Simulation summary

Task: estimate the one-shot HSE06 on r²SCAN+rVV10 orbitals and geometries result for a free-standing (112) film of 8 cation layers cut from tetragonal (P42/nmc) HfO2 (indexed on a 3.6 × 3.6 × 5.2 Å cell, with 1 H2O taken up on each face per 36 Å² cell) (remark: this method missed its lab check; it may have no barrier to the lower form; sensitive to the arrangement of H; only metastable; the k-mesh can miss a band edge).
Answer: E_vac − E_VBM(bulk) on the side with the higher vacuum level 8.73 eV and IP (bulk VBM, lower-vacuum-level side) 8.54 eV

Q: What does r²SCAN+rVV10//rev-vdW-DF2 give for the bond scission of adsorbed NH₂N that gives NH₂* and N* on iridium (111) (remark: the same calculation in rev-vdW-DF2 missed its lab check)?
A: The activation energy from the adsorbed reactant is 0.62 eV.

Q: What does PBEsol give for 5-atom Sn cluster on clean W₂N(001) in the tetragonal β-Mo₂N structure type (minimum-energy surface-parallel geometry) (remark: the surface is metastable, as it has a lower form; the flat form isn't level)?
A: The r_min(Sn-Sn) within the cluster is 2.94 Å, the shortest bond length to surface W is 2.84 Å, the net Bader charge of the cluster is -0.11 e, the cluster net spin magnetic moment from Hirshfeld analysis is 0.0 μ_B and the E_adh, frozen free-cluster reference (positive = bound) is 14.82 eV.

Task: estimate the ωB97M-V//r²SCAN+rVV10 result for the reaction OH* + benzotriazole → C6H4N3* + H2O on methyl-functionalized amorphous SiO₂ (model of SiOCH) with 2.8 Si-CH₃/nm² and 1.4 OH/nm² (surface cell area 1.45 nm²) (remark: r2SCAN+rVV10 missed its lab check on barriers; one patch of a glass that a learned potential made; the slab may have a lower form).
Answer: activation barrier from the adsorbed state 1.50 eV and transition-state energy relative to the separated reactants 0.56 eV

Q: What does r²SCAN+rVV10 give for polar o-Hf₀.₅Zr₀.₅O₂ with 6.25% of the cations replaced by Lu and 1.56% of the O sites left vacant as compensation ((001)-oriented film at -2% biaxial strain, single Hf₁₅Zr₁₅Lu₂O₆₃ special quasirandom structure)?
A: The unit-cell volume per cation site is 32.85 Å^3, the d_polar, anion average, referenced to fluorite sites is 0.285 Å and the σ∥ (mean in-plane stress, tensile positive) is -9.8 GPa.

Q: What does PBEsol give for the Σ51 (117)[1-10] symmetric tilt grain boundary in rock-salt MgO (remark: from thin grains and few k-points, so it can be tenths of an eV off; the two grains' band edges are offset, which narrows the gap)?
A: The highest occupied state energy referenced to the bulk valence-band maximum is 0.08 eV and the lowest unoccupied level minus the bulk CBM is -1.19 eV.

Q: What does CCSD(T)//ωB97X-D3(BJ) give for gaseous AlMe (name: methylaluminium)?
A: The vertical ionisation energy (VIE) is 7.88 eV and the adiabatic ionisation energy is 7.85 eV.

Q: What does r2SCAN give for an In atom (with a share of the trapped electrons; neighbours O at 2.13, 2.28 and 2.31 Å; nearest metal In at 3.19 Å; 3.54 Å from the defect) at interstitial H (charge -1; as a hydroxyl; nearest metals Zn at 2.4 Å, Zn at 2.5 Å, In at 2.7 Å, In at 2.7 Å and In at 3.5 Å) in In-Zn-O in the amorphous phase (In:Zn at. ratio 5:1) (remark: a learned potential made the glass; it may ionize in a larger cell; metals trap two of the electrons, and in HSE06 such forms are almost never as stable as charge +1; includes a lasting rearrangement of the glass)?
A: The change in s-orbital occupation in the atomic sphere relative to the same atom in the defect-free structure is 0.22.

Task: estimate the transition-state theory on rev-vdW-DF2//r²SCAN+rVV10 (no better than guessing on published processes) result for the initial uptake of (cyclopentadienyl)tris(dimethylamido)hafnium after the inhibitor benzenethiol (100 Pa; a layer with a one-molecule gap in each cell wherever it stays) on bare Cu(111) versus amorphous SiO2 with 4.1 OH per nm² (precursor at 10 Pa) (remark: this method missed its lab check on sticking probabilities; first steps on ideal surfaces, not a film's selectivity; one patch of a glass that a learned potential made; the limits are for a further step that takes 1 s or no time; the slab has a lower form; this approach missed its lab check on selectivity; uptake on Cu(111) is rough).
Answer: log10 uptake-rate ratio, Cu(111) over SiO₂, at 150 °C (lower bound) -34.0, log10 uptake-rate ratio, Cu(111) over SiO₂, at 250 °C (lower bound) -28.8, upper estimate of log10 of the uptake rate on Cu(111) relative to SiO₂ at 150 °C -23.3 and upper estimate of log10 of the uptake rate on Cu(111) relative to SiO₂ at 250 °C -20.1

Q: What does HSE06//r²SCAN+rVV10 give for the reaction OH(surface) + HCl(g) → Cl(surface) + H2O(g) on silicon (100)-(2×1) whose dimers each hold one OH and one hydrogen, all OH on the same side of the row, after 1.7 OH per nm² are replaced by chlorine (1.18 nm² supercell) (remark: r2SCAN+rVV10 missed its lab check on metals)?
A: The mean energy of reaction for building up this coverage from zero is -0.21 eV and the ΔEr averaged over the coverage interval starting at 0.8 nm⁻² and ending at this coverage is -0.22 eV.

Q: What does RPBE//rev-vdW-DF2 give for the reaction CH2C(O)CHC(CH)O* → CH2C(O)CHCO* + CH* on Rh(111) (remark: not checked against measurements)?
A: The ΔE_rxn (species adsorbed separately) is -0.45 eV.

Task: estimate the harmonic transition-state theory on optB88-vdW//rev-vdW-DF2 result for the reaction SiBr2N(CH3)2* → N(CH3)2* + SiBr2* on Si-terminated NbSi2(10-12) (remark: the same calculation in rev-vdW-DF2 missed its lab check on barriers).
Answer: log10 of the forward rate constant in s⁻¹ at 200 °C 8.2, log10 of the forward rate constant in s⁻¹ at 300 °C 9.1, log10 of the forward rate constant in s⁻¹ at 400 °C 9.8 and log₁₀(k_−1/s⁻¹), reverse step, per site with θ = 1 for each reacting adsorbate, T = 300 °C 9.9

Q: What does r2SCAN give for orthorhombic Cu₄Lu₃Ge₄ (Immm) (lattice parameters a < b < c)?
A: The lattice parameter a is 4.101 Å, the lattice parameter b is 6.564 Å and the unit cell dimension c is 13.604 Å.

Task: estimate the r²SCAN ΔSCF result for an O atom (neighbours Ga at 1.93 Å (which has 5 O), Zn at 2.00 Å (5 O), Zn at 2.01 Å (4 O), Zn at 2.06 Å (4 O)) in Ga-Zn-O in the amorphous phase (Ga:Zn at. ratio 1:1) (defect-free, melt-quenched sample 2) (remark: not checked against measurements; a learned potential made the glass).
Answer: O 1s binding energy relative to the average for oxygen in the defect-free film -0.22 eV

Q: What does LAK on r²SCAN geometries give for SiGe (F-43m) with N on 6.25% of the Si sites (1.5×10²¹ cm⁻³) (ordered alloy, periodic array of neutral dopants, at the undoped r2SCAN lattice, no spin-orbit coupling) (remark: not checked against measurements)?
A: The position of the L conduction-band minimum relative to Ec before doping is 0.451 eV.

Task: estimate the harmonic transition-state theory on rev-vdW-DF2 result for the surface reaction Al(CH₃CH(CH₂)CH₃)_ads → Al_ads + CH₃CH(CH₂)CH₃_ads on Al/Ni-terminated NiAl(110) (remark: this method missed its lab check on barriers; the saddle has no imaginary mode on a rigid slab).
Answer: log10 of the forward rate constant in s⁻¹ at 200 °C -3.2, log10 of the forward rate constant in s⁻¹ at 300 °C -0.5, log10 of the forward rate constant in s⁻¹ at 400 °C 1.3 and log₁₀(k_−1/s⁻¹), reverse step, per site with θ = 1 for each reacting adsorbate, T = 300 °C 10.1

Task: estimate the PBEsol result for Zr5Ge3 (P63/mcm) (r2SCAN structure).
Answer: ρ₀λ product along a (constant mean free path approximation) 32.5 ×10⁻¹⁶ Ω m², (ρ₀λ)_c, constant mean free path 17.9 ×10⁻¹⁶ Ω m² and ρλ (constant λ, from direction-averaged σ) 25.5 ×10⁻¹⁶ Ω m²

Q: What does r2SCAN give for an O atom (bonded to 1 In and 2 Ga; 2.59 Å from the defect) at interstitial H (charge -1; as H on metal; nearest metals In at 1.7 Å, Ga at 2.7 Å, Zn at 3.0 Å, Zn at 3.3 Å and Ga at 3.5 Å) in amorphous InGaZnO4 of low density (5.24 g/cm³) (remark: not checked against measurements; a learned potential made the glass; usually not the lowest form at this charge; without the cell's charged background, about 0.2 eV higher per unit of positive charge; with the core hole its sign may differ)?
A: The initial-state chemical shift of the O 1s binding energy from its mean in the defect-free film is -0.09 eV and the initial-state O 1s core-level shift (CLS) from the same atom's binding energy in the pristine structure is -0.03 eV.

Q: What does LC-ωPBE-D3(BJ)/SMD//B3LYP-D4 give for Hf silicate Hf-O bond cleavage by H₃PO₄ (HfF₃-OSi(OH)₃ cluster, water as solvent) (microsolvated by 3 extra waters, 1 mol/L etchant, metal binds the entering ligand first) (remark: this method missed its lab check; in ωB97M-V/SMD it lies below a neighboring minimum, so is no barrier from that side; includes the metal's uptake of water; the metal may hold too few waters; forms with a further bridge, which can be much lower, were left out)?
A: The relative free energy of the second transition structure (H transfer) at 25 °C, with the sum of the isolated reactants set to zero is -52.0 kJ/mol.

Task: estimate the r²SCAN+rVV10 result for the etch step (*N)2TiF2 + H2O(g) → (*N)TiF2(OH) + *NH (H2O breaking the Ti-N back bond; once the site has reacted with 1 HF; Ti in place of the reacting Si atom; the site also has a dative bond to *NH2) on (0001)-oriented β-Si₃N₄ covered by NH₂ and NH species at respective areal densities of 6.0 and 6.0 per nm² (cell area 1.50 nm²).
Answer: position of the slab's highest filled level prior to reaction, with the vacuum level set to zero -4.66 eV, energy of the lowest unoccupied state of the initial slab, referenced to vacuum -2.15 eV and Δμz per cell (TS − initial surface, z pointing out of the surface) 0.03 e Å

Q: What does rev-vdW-DF2 give for the band of the up-and-down vibration of H bonded to three Ru (one mode per cell) at the reacting site before the step Br* + H* → HBr (earlier: HBr dissociates at a bond to H) on uncovered (0001) face of ruthenium (1.0 nm² surface cell) (remark: not checked against measurements)?
A: The infrared intensity I⊥ (per cell, field perpendicular to the surface plane) is 0.3 km/mol.

Task: estimate the binary-encounter-Bethe (BEB) theory on Hartree-Fock orbitals with an ωB97M-V threshold result for gaseous PtOF2 (name: difluorooxoplatinum) (remark: not checked against measurements; Hartree-Fock's electronic state may differ from DFT's).
Answer: electron-impact ionisation rate coefficient for Maxwellian electrons at kT = 2 eV 3.3e-17 m³/s, electron-impact ionisation rate coefficient for Maxwellian electrons at kT = 3 eV 4.4e-16 m³/s, electron-impact ionisation rate coefficient for Maxwellian electrons at kT = 5 eV 4.5e-15 m³/s and electron-impact ionisation rate coefficient for Maxwellian electrons at kT = 10 eV 3.4e-14 m³/s

Task: estimate the r²SCAN+rVV10//rev-vdW-DF2 result for Al(C2H5)2(acac) adsorbed on Al-terminated θ-CuAl2(001) (acac: acetylacetonate) (remark: the same calculation in rev-vdW-DF2 missed its lab check on binding energies).
Answer: Gibbs free energy change on adsorption (harmonic) at 200 °C and 10 Pa -0.45 eV, Gibbs free energy change on adsorption (harmonic) at 300 °C and 10 Pa -0.12 eV and Gibbs free energy change on adsorption (harmonic) at 400 °C and 10 Pa 0.21 eV

Q: What does r²SCAN + T-matrix give for V_P in zinc-blende InP (F-43m) (net charge +1 e) (remark: not checked against measurements; the defect's scattering is probably a little low; a weak resonance can come from the cell's size; a lower structure may have been missed; this charge state may not be the stable one)?
A: The frequency of resonant phonon scattering is 1.0 THz.

Task: estimate the r²SCAN-D4//ωB97X-D3(BJ) result for gaseous HfF(NH3) (name: amminefluorohafnium) (remark: not checked against measurements).
Answer: vertical ionisation energy (VIE) 5.85 eV, adiabatic ionisation energy 5.80 eV and EA (vertical) 0.18 eV

Task: estimate the PBE0-D3(BJ)/SMD//B3LYP-D4 with no outer waters result for the aqueous conversion of [In(H2P2O7)(H2O)5]⁺ (octahedral, singlet, ligand bound by 1 phosphoryl O, protonated at phosphoryl O ×2) to [In(H2P2O7)(H2O)4]⁺ (octahedral, singlet, ligand bound by 2 phosphoryl O, protonated at phosphoryl O ×2) (balanced by liquid water; ligand, in any protonation state: pyrophosphate) (remark: not checked against measurements).
Answer: standard Gibbs energy change (ΔG°, 25 °C) -3.7 kJ/mol

Task: estimate the r2SCAN result for an O atom (bonded to 2 In and 1 Zn; 3.97 Å from the defect) at an O vacancy holding one H (charge +1; as H on metal; the missing O was bonded to 1 In and 3 Zn; nearest metals Zn at 1.7 Å, In at 2.2 Å, Zn at 2.4 Å, Zn at 2.5 Å and In at 3.3 Å) in In-Zn-O in the amorphous phase (In:Zn at. ratio 1:1) (remark: such values missed their lab check; a learned potential made the glass; the sign means little, as η is near 1).
Answer: nuclear quadrupole coupling constant C_Q of ¹⁷O 3.67 MHz and EFG tensor asymmetry 0.97

Q: What does r²SCAN-D4//PBE0-D3(BJ) give for the gas-phase reaction Ti(NEtMe)4 → Ti(NEtMe)3 + NEtMe (remark: not checked against measurements)?
A: The bond dissociation energy at 298 K (as an enthalpy) is 321.9 kJ/mol.

Q: What does RPBE//rev-vdW-DF2 give for the bond scission of adsorbed POF₃ that gives PF₃* and O* on molybdenum (110)?
A: The activation energy from the adsorbed reactant is 0.01 eV and the TS energy vs. gas-phase reactant is -0.70 eV.

Q: What does optB88-vdW//r²SCAN+rVV10 give for tricarbonyl(trimethylenemethane)ruthenium adsorbed on a full inhibitor layer of 1-hexyne (bound by BuCCH → C6H9* + ½ H2; 6.1 per nm²), less one molecule per cell, on bare Cu(111) (1.48 nm² cell) (remark: not checked against measurements)?
A: The non-dissociative adsorption energy (negative if bound) is -0.65 eV.

Q: What does DD-RSH-CAM give for a calcium-on-molybdenum substitution (Ca_Mo) in molybdenite (MoS₂) (P6₃/mmc) (remark: a further charge may be stable; the carriers may be the host's own)?
A: The minimum stable charge q_min is -2 e.

Q: What does PBE0-D3(BJ)//ωB97X-D3(BJ) give for the gas-phase dissociative electron attachment e⁻ + YH(NHMe)2 → Y(NHMe)2⁻ + H (remark: not checked against measurements)?
A: The thermodynamic energy threshold E_thr at 0 K is 2.22 eV.